At the MACE-MPA-0 (machine-learned potential) level, the (001) surface of C54 TiGe2 (Fddd) (6.6 Å film) shows a surface formation energy of 1.40 J/m².
According to PBEsol, the (100) face of orthorhombic TiSi (titanium silicide) (Cmmm) (10.8 Å thin film) has a surface formation energy of 1.75 J/m².
According to PET-MAD-S 1.6+D3(BJ) (machine-learned potential), the (11-20) surface of CdZnS2 (P3m1) (5.9 Å film) has a surface formation energy of 0.57 J/m².
At the PBEsol level, the (100) face of orthorhombic SrCu₂O₃ (strontium copper oxide) (Pmmn) (7.9 Å thin film) shows a surface formation energy of 0.89 J/m².
According to PET-OMat-S (machine-learned potential), the (10-10) surface of ZnNiTe2 (P-3m1) (14.6 Å film) has a surface formation energy of 0.17 J/m².
At the MACE-MPA-0 (machine-learned potential) level, the (010) face of orthorhombic TiVSi₄ (titanium vanadium silicide) (Amm2) (7.0 Å thin film) shows a surface formation energy of 1.94 J/m².
At the r2SCAN level, the (111) L12 Pt₃Zn surface (Pm3̄m) (8.9 Å thin film) (remark: doubtful: it includes the strain energy of another functional's geometry) shows a surface formation energy of 1.51 J/m².
At the SevenNet-0 (machine-learned potential) level, the (112̄0) hexagonal RbSrCO₃F surface (P6̄m2) (10.5 Å thin film) shows a surface formation energy of 0.42 J/m².
At the revPBE level, the (110) face of tetragonal NbP (niobium phosphide) (I4₁md) (5.9 Å thin film) (remark: doubtful: it includes the strain energy of another functional's geometry) shows a surface formation energy of 2.00 J/m².
At the PBE level, the (110) L21 TiFe₂Sn surface (8.4 Å thin film) (remark: doubtful) shows a surface formation energy of 1.95 J/m².
According to PBEsol, the (110) β-ThCl₄ surface (17.9 Å thin film) has a surface formation energy of 0.29 J/m².
According to PBE, the (112̄0) trigonal CdZnSSe surface (P3m1) (6.1 Å thin film) has a surface formation energy of 0.22 J/m².
According to r2SCAN, the (0001) surface of Ta2MoCo9 (R-3m) (18.4 Å film) (remark: doubtful: it includes the strain energy of another functional's geometry) has a surface formation energy of 3.06 J/m².
According to PBEsol, the (010) orthorhombic HfSiO₄ surface (Cmmm) (9.8 Å thin film) has a surface formation energy of 1.53 J/m².
At the PET-MAD-S 1.6+D3(BJ) (machine-learned potential) level, the (111) fluorite-type SrF₂ surface (16.6 Å thin film) shows a surface formation energy of 0.55 J/m². In experiments on it, the surface energy is 0.42 J/m² (single crystal, (111) face, cleavage).
According to PBEsol, the (010) surface of NbWMo (Fmm2) (4.5 Å film) has a surface formation energy of 2.99 J/m².